Formula, Symmetry, Case, Method, Quadrupolar coupling constant C_Q of ¹¹⁵In [MHz], net spin within the atom's Voronoi cell [electrons]
bixbyite In2O3, Ia-3, "Hg_In, charge 0, spin 1/2, on the In site with 6 O at a mean 2.19 Å, about C2 symmetry, nucleus: In with 6 O at 2.12 to 2.23 Å, 2.23 Å from the atom with the most spin, mean of 2 alike", PBEsol on HSE06 geometries, 116, -0.002